| Compound | Functional | Remark | Result |
|---|---|---|---|
| rhombohedral RbLaO$_2$ (0001) grown on hexagonal WSe$_2$ (0001) | r2SCAN+rVV10 with HSE06 band edges | - | band offset VBM(RbLaO$_2$) − VBM(WSe$_2$) 0.426 eV; band offset CBM(RbLaO$_2$) − CBM(WSe$_2$) 3.76 eV |
| P63/m Ti3Se4(10-10) on Cm ScAl3N4(010) [wurtzite (11-20)] | r2SCAN+rVV10 | - | shortest film–substrate distance 1.91 Å; interface dipole Δ 0.952 eV |
| rhombohedral SmSI (0001) covered by monoclinic Co$_2$Al$_9$ (101) | r2SCAN+rVV10 | - | shortest film–substrate distance 2.70 Å; interface dipole Δ 0.301 eV |
| Ag (001)/Ta$_2$C (01$\bar{1}$1) | r2SCAN+rVV10 | - | work of separation W$_{sep}$ 2.56 J m-2; work of adhesion (limited to the metal's work of cohesion) 2.56 J m-2; contact angle (CA) 12.1 degrees; interfacial distance 2.16 Å |
| P2/c GdTaO4(010) on C2/m Zn2V2O7(110) | r2SCAN+rVV10 with HSE06 band edges | 4f levels left out | band offset VBM(GdTaO$_4$) − VBM(Zn$_2$V$_2$O$_7$) -0.466 eV; band offset CBM(GdTaO$_4$) − CBM(Zn$_2$V$_2$O$_7$) 1.68 eV |
| tetragonal InGaAs$_2$ (112) [zincblende (110)] grown on tetragonal CaO$_2$ (001) | r2SCAN+rVV10 with HSE06 band edges | - | band offset VBM(InGaAs$_2$) − VBM(CaO$_2$) 1.17 eV; band offset CBM(InGaAs$_2$) − CBM(CaO$_2$) -3.38 eV |
| cubic LaMg (100) covered by fcc Cu (100) | r2SCAN+rVV10 | - | work of separation W$_{sep}$ 2.33 J m-2; shortest film–substrate distance 2.81 Å; work function difference (Cu minus LaMg) 2.06 eV |
| orthorhombic LaRh (010)/cubic ScAuSn (100) contact | r2SCAN+rVV10 with HSE06 band edges | this method failed a lab check: a barrier's change between two metals on one substrate | φ$_{Bn}$ 0.293 eV; φ$_{Bp}$ -0.137 eV |
| trigonal PtS$_2$ (0001) covered by cubic ScS (100) | r2SCAN+rVV10 | - | shortest film–substrate distance 2.47 Å; interface dipole Δ -2.55 eV |
| hexagonal CdSe (10$\bar{1}$0) covered by orthorhombic BaSiO$_3$ (001) | r2SCAN+rVV10 | - | work of separation W$_{sep}$ 0.401 J m-2; shortest film–substrate distance 2.20 Å; interface dipole Δ -1.29 eV |
| orthorhombic Zn$_2$SnO$_4$ (001) [spinel (100)] covered by TiO$_2$ (110) [P4$_2$/mnm] | r2SCAN+rVV10 | - | work of separation W$_{sep}$ 0.838 J m-2; shortest film–substrate distance 1.86 Å; interface dipole Δ 1.94 eV |
| Ba$_{0.5}$Sr$_{0.5}$ZrO$_3$/SrZrO$_3$ heterojunction on a (001) SrZr$_{0.25}$Sn$_{0.75}$O$_3$ substrate | a dielectric-dependent hybrid + spin-orbit coupling | this method failed a lab check: barrier for electrons | band offset CBM(SrZrO$_3$) − CBM(Ba$_{0.5}$Sr$_{0.5}$ZrO$_3$) 0.262 eV |
| tetragonal Ta$_3$B$_2$ (111)/chalcopyrite CuBS$_2$ (110) contact | r2SCAN+rVV10 with HSE06 band edges | this method failed a lab check: a barrier's change between two metals on one substrate | φ$_{Bn}$ 1.19 eV; φ$_{Bp}$ 1.55 eV |
| triclinic Nb$_2$Se$_9$ (001) covered by cubic TiPtGe (100) | r2SCAN+rVV10 | - | work of separation W$_{sep}$ 2.19 J m-2; shortest film–substrate distance 2.39 Å; interface dipole Δ -0.784 eV |
| Tl (0001)/NaCl (110) | r2SCAN+rVV10 | - | interfacial distance 3.15 Å |
| cubic TaN (100) covered by tetragonal TiAl (001) | r2SCAN+rVV10 | - | work of separation W$_{sep}$ 3.86 J m-2; shortest film–substrate distance 2.07 Å; work function difference (TiAl minus TaN) 1.67 eV |